Computed values

B2GP-PLYP-D3(BJ)//ωB97X-D3(BJ) run on the gas-phase dissociative ionization e⁻ + AlH3(py) → AlH2(py)⁺ + H + 2 e⁻, py: pyridine (remark: not checked against measurements) finished: reaction threshold energy from thermochemistry at 0 K = 8.49 eV
PBEsol run on isolated Rh adatom on Rh(111) with 0.25 ML of Ag substituted into the surface layer (remark: the same calculation in r2SCAN+rVV10 missed its lab check on metal adatoms; functionals disagree on its spin; the added element's arrangement is assumed) finished: adsorption energy referenced to the isolated gas-phase atom (negative if bound) = -5.152 eV
scalar-relativistic Hartree-Fock run on neutral S atom interacting with a neutral Sc atom in vacuum, state: lowest found, energy reference: free atoms (remark: not checked against measurements) finished: interatomic potential at 1.6 Å = 5.151 eV, interatomic potential at 1.8 Å = -0.003 eV, interatomic potential at 2 Å = -2.027 eV
LAK on r²SCAN geometries run on amorphous In-Zn oxide (In:Zn = 2:1), In atom (bonded to 5 O at 2.10 to 2.23 Å), defect-free, quenched sample 2 (remark: such values missed their lab check, which had only other elements; a learned potential made the glass) finished: ¹¹⁵In quadrupolar coupling constant C_Q = 216 MHz